Calculated properties

Task: estimate the r2SCAN+rVV10 result for one F atom on free-standing graphene with a four-atom hole (one C and its three neighbours) whose 6 rim atoms each carry one H (remark: not checked against measurements; roughly relaxed, and needn't be a minimum or a saddle).
Answer: energy of the atom held in the neck of the largest channel, relative to the free atom -2.39 eV

Q: What does dielectric-dependent r2SCAN hybrid on r2SCAN geometries give for Ca interstitial at the 90° Shockley partial dislocation in silicon (Si) [Fd-3m] (Burgers vector 1/6⟨112⟩, line along ⟨110⟩, glide plane (111), core structure: glide set, with the double-period reconstruction, one defect per 15.4 Å of line) (remark: the same calculation in r2SCAN missed its lab check)?
A: The defect–dislocation binding energy for q = +2, positive for attraction is 2.09 eV.

Q: What does rev-vdW-DF2 give for Cu_Ti in TiSi(210) (Si/Ti-terminated, site depth 5.1 Å) (b < c < a setting)?
A: The height of the copper atom over the uppermost atoms of the pristine surface is -5.20 angstrom, the off-site relaxation distance of copper is 0.13 angstrom, the nearest Cu–Si separation is 2.44 angstrom, the q_Bader(Cu) is -0.01 e and the Δr_max (host atoms) is 0.06 angstrom.

Task: estimate the r²SCAN result for Mg_Sc in ScAl intermetallic [Pm-3m].
Answer: Mg Bader charge 1.53 e, local magnetic moment on Mg 0 Bohr magnetons, V_rel -1.4 Å3, d_min(Mg-Al) 2.91 angstrom and d_min(Mg-Sc) 3.33 angstrom

Task: estimate the PBEsol ΔSCF on r2SCAN+rVV10 geometries result for a surface Hf atom (bonded to 6 O, and to O of the adsorbate; 1.6 Å below the adsorbate-free surface's top heavy atom; one of 2 alike) beside the adsorbed product of the step O-H* + VO(OiPr)3 → O-VO(OiPr)2* + iPrOH on hydroxylated (-111) face of monoclinic-phase HfO2 bearing 2.3 terminal and 2.3 bridging OH groups per square nanometer (areal coverage of 0.76 per square nanometer) (remark: its lab check passed, but had no case like this; the product may have lower forms; less sure for a transition metal in a compound).
Answer: Hf 4f7/2 CLS relative to the substrate component 0.13 eV

Q: What does r2SCAN-D4/SMD//B3LYP-D4 with no outer waters give for the formation of [Ir(C6H5N3)(H2O)5]³⁺ from [Ir(H2O)6]³⁺ and C6H5N3 in water with loss of H2O (ligand, in any protonation state: benzotriazole) (remark: the same calculation in ωB97M-V/SMD missed its lab check; the method's mean absolute error on like measurements is 10.1 log units)?
A: The binding constant expressed as log10 K at 25 °C is 11.3.

Task: estimate the transition-state theory on r2SCAN+rVV10 with PBEsol's prefactor result for a sodium adatom on rhodium (110) (remark: this method missed its lab check on barriers; the slab's magnetism may be an artefact).
Answer: k_hop,2 per path, second-easiest direction (T = 25 °C) 200000 s⁻¹, k_hop,2 per path, second-easiest direction (T = 100 °C) 5.4e+06 s⁻¹, k_hop,2 per path, second-easiest direction (T = 250 °C) 2.4e+08 s⁻¹ and k_hop,2 per path, second-easiest direction (T = 400 °C) 1.9e+09 s⁻¹

Task: estimate the optB88-vdW//rev-vdW-DF2 result for Ni(cyclo[CCHCHCHCH])(CH2CHCH2) on NiAl(100) (Al termination) (remark: the same calculation in rev-vdW-DF2 missed its lab check; an adsorbate's ring lies on the surface, and has nearly left its metal).
Answer: reaction energy of formation from solid nickel, gaseous CH4 and gaseous H2 6.11 eV

Task: estimate the rev-vdW-DF2 result for the reaction Ir(C2H4)2(acac)* → Ir(C2H4)2* + acac* on Ir(111) precovered with 6.2 CH3 per nm² (1.61 nm² cell, acac: acetylacetonate).
Answer: d(Ir–O) at the transition state for the bond being cleaved 2.90 angstrom, absolute value of the transition-state imaginary frequency, frozen slab 36 1/cm, net QTAIM charge on the adsorbate in the transition state -0.28 e and zero-point energy correction to the forward activation energy -0.05 eV

Q: What does HSE06 on r2SCAN+rVV10 geometries give for polar orthorhombic (Pca21) Hf0.5Zr0.5O2 with Be on 3.12% of the cation sites and compensating vacancies on 1.56% of the O sites (clamped to the polar phase's (111) plane at +2% biaxial strain, in its own lowest orientation, one quasi-random Zr16Hf15BeO63 cell) (remark: not checked against measurements)?
A: The HOMO energy relative to the polar Pca2_1 film, anion-aligned is 0.00 eV and the lowest unoccupied level relative to that of the polar Pca21 film, aligned at the anions is 0.00 eV.

Task: estimate the HSE06 on r2SCAN geometries result for an O atom (neighbours Ga at 1.85 Å (which has 4 O), Ga at 1.90 Å (3 O), In at 2.14 Å (6 O); 2.48 Å from the defect) at an O vacancy with one H 2.3 Å away (charge 0; as H on metal; the missing O was bonded to 1 In and 2 Ga; the metals nearest to the vacant site are Ga at 1.7 Å, Ga at 2.0 Å, In at 2.2 Å, Zn at 3.1 Å and Ga at 3.2 Å) in amorphous In-Ga-Zn oxide (In:Ga:Zn = 1:4:1) (remark: a learned potential made the glass; this form is never the stable one in HSE06).
Answer: site-projected s spin magnetisation (PAW sphere) 0.004 electrons and p-electron spin moment of the atom within its PAW sphere 0.039 electrons

Task: estimate the HISS result for P_O in β-gallium oxide [C2/m] (at the O site with 3 Ga neighbors (average distance 1.91 Å), spin moment 0 μB in the +3 charge state and 1 μB in the +2 charge state, with the +3 charge state in a metastable structure) (remark: it has rearranged away from the named sites; one charge is never the lowest (negative U); one vibration describes it poorly; from an extrapolated curve; such barriers missed their lab check, and real ones can be far lower).
Answer: height of the crossing point above the initial-state minimum in the configuration coordinate diagram, electron capture at q = +3 0.05 eV and Marcus barrier for electron capture in charge state +3 0.04 eV

Q: What does rev-vdW-DF2 give for the reaction NH3* → NH2* + H* on Ru(10-15) precovered with 1.8 PhEt per nm² (1.69 nm² cell, PhEt: ethylbenzene) (remark: this method missed its lab check on clean surfaces' barriers)?
A: The Ea from the adsorbed reactant is 1.05 eV and the reverse activation energy relative to the separately adsorbed products is 1.80 eV.

Q: What does PBEsol give for a hafnium adatom on copper (110) (remark: the same calculation in r2SCAN+rVV10 missed its lab check on barriers; the adatom is metastable, as it's lower once it enters or rearranges the surface; the adatom is partly embedded, or the surface buckles under it)?
A: The adatom migration barrier for hopping in the most favorable direction is 0.190 eV, the activation energy for surface diffusion by hopping, second-lowest-barrier direction is 2.174 eV and the adatom–surface atom exchange barrier, Eex is 0.036 eV.

Q: What does RPBE at r2SCAN's lattice give for Si on In's site next to a vacancy of P in zinc-blende InP [F-43m] (charge 0, Cs symmetry)?
A: The average distance between the defect Si and its 3 neighbouring P atoms in a supercell of 64 lattice sites sampled at a single k-point is 2.363 angstrom.

Task: estimate the DD-r2SCAN result for Ni_Al in alpha-alumina (total spin moment of 2 μB in the -1 charge state and 1 μB in the -2 charge state).
Answer: (-2/-1) defect level above the top of the valence band 8.63 eV and (-2/-1) defect level below the bottom of the conduction band 1.52 eV

Q: What does r²SCAN give for a freestanding [10-10]-oriented nanowire, 0.58 nm in diameter, of niobium disilicide (NbSi2) [P6222] (15 atoms/cell, cell formula Nb5Si10, 300 K, I ∥ wire axis) (remark: not checked against measurements; partly reconstructed from the ideal cut)?
A: The conductance in the ballistic limit is 0.986 G₀, the area-specific ballistic conductance G_bal/A is 0.289 ×10¹⁵ S/m², the (G_bal/A)/(G_bal/A)_bulk is 0.841 and the conductivity relative to bulk at the same constant relaxation time is 0.435.

Q: What does rev-vdW-DF2//r2SCAN+rVV10 give for a neutral Te atom on Si's site in Si(001)-(2×1)-Br surface (surface supercell of 2.36 nm²) (remark: r2SCAN+rVV10 missed its lab check; includes a rearrangement of the surface)?
A: The ΔE_seg (L9 → L3, sub-dimer-row site), <0 favourable is -0.22 eV.

Q: What does r²SCAN give for phosphorus trapped by the titanium vacancy in TiAlN2 (titanium aluminum nitride) [I41/amd] (3 N adjacent to P, one Al relocated from its regular position to one of the Ti sites, including the cost of creating the vacancy, reference states: gaseous P2 for P, pure Ti for the removed atom) (remark: not checked against measurements)?
A: The heat of solution without zero-point correction is 5.41 eV and the ZPE-corrected solution energy is 5.46 eV.

Q: What does optB86b-vdW on r2SCAN geometries give for vanadium impurity atoms dissolved in zirconium nitride (ZrN) [Fm-3m] (rich limits from the elemental reference phases or the onset of spontaneous vacancy formation, neglecting secondary compound phases) (remark: not checked against measurements)?
A: The activation energy for interstitial diffusion at equilibrium under Zr-rich conditions, referenced to the most stable site is 6.59 eV and the activation energy for interstitial diffusion at equilibrium under N-rich conditions, referenced to the most stable site is 9.40 eV.

Q: What does r2SCAN+rVV10 give for a ferroelectric o-phase (Pca21) HfO2 (111) layer between two grounded Ru (0001) contacts (6 cation planes thick, hcp Ru strained to fit the film, abrupt single-domain model, polarization counted from cubic fluorite, with 1 O removed for each outermost cation at its top interface, polarized toward the top interface, at the interface that the polarization points away from) (remark: not checked against measurements)?
A: The d_int (last cation plane of the film to first plane of the electrode) is 2.88 angstrom, the interface-plane rumpling on the electrode side is 0.13 angstrom, the QTAIM charge per unit area on the closer half of the electrode is 1.06 e/nm², the mean Bader charge on the outermost oxygen atoms of the film is -1.24 e and the greatest out-of-plane protrusion of the film's O atoms past its interfacial cation layer is 0.96 angstrom.

Task: estimate the B3LYP-D4/C-PCM result for the Si–N bond-breaking reaction between H3PO4 and SiF3-N(SiH3)2 (silicon nitride in the cluster approximation) under aqueous conditions (6 additional explicit water molecules, 1 M etchant, associative mechanism) (remark: this method missed its lab check; ωB97M-V's Si-N barriers are far below those from measured etch rates).
Answer: Gibbs free energy increase at 25 °C between the two points that define the ωB97M-V barrier 30.7 kJ mol⁻¹

Q: What does r2SCAN molecular dynamics give for the recoil ejection of SiF3 from the surface of (100) face of Si0.5Ge0.5, 2×1 reconstructed and covered with one hydrogen per dimer atom, after gaining 4.9 HF units per square nanometer (outward momentum normal to the surface imparted to the entire SiF3 moiety, attached via 1 Si–Ge bond with its Si lying 1.44 Å beneath the topmost atom, 1.22 nm² simulation cell, 0 K) (remark: not checked against measurements; may be off, as the trajectory didn't conserve energy well)?
A: The estimated residual outward kinetic energy of SiF3(GeH2) after escape, for a recoil energy of 4.797 eV is 0.07 eV.

Q: What does rev-vdW-DF2 give for H loss from CoH(PF3)4* to give Co(PF3)4* and H* on the Si-terminated (111) facet of CoSi2 already carrying 6.1 Co adatoms per nm² (A = 1.49 nm²) (remark: this method missed its lab check on clean surfaces' barriers; an adsorbed state may be short-lived; the barrier may be far too high, as the path may not begin at the reactant's lowest pose; the program warned about an electronic state; only an estimate, as no saddle converged)?
A: The Ea from the adsorbed reactant is 0.30 eV.